Calculated properties

We ran r2SCAN+rVV10 on a surface Ru atom (bonded to 9 Ru, and to S of the adsorbate; 0.1 Å above the adsorbate-free surface's top heavy atom; one of 2 alike) beside reacted SF4 (split into F3S (on Ru) and F (on Ru)) on pristine ruthenium (0001) substrate (at a coverage of 0.99/nm²) (remark: other products may be lower) and found that its shortest bond length Ru-Ru is 2.62 Å, its longest bond length Ru-Ru is 2.76 Å and its bond length Ru-S (to the adsorbate) is 2.20 Å.